[HSE] Pd3Ag2Sn (001) (P2/m), 13.9-Å-thick slab: DOS within ~0.2 eV of EF = 0.292 states/eV per atom
[r²SCAN] Ba3Ta2O8 (R-3m), Ti substituting for Ta, 1 in 4: total spin moment per cell = 1 μB, largest atomic spin magnetic moment = 0.339 μB
[HSEsol] FeCoPt (110) (I4mm), 5.7-Å-thick slab (remark: doubtful: it includes the strain energy of another functional's geometry): surface energy = 2.4 J/m^2
[PBEsol+DMFT] CuFeSb (100) (P4/nmm), 9.6-Å-thick slab: calculated VBM–CBM gap = 0.0 eV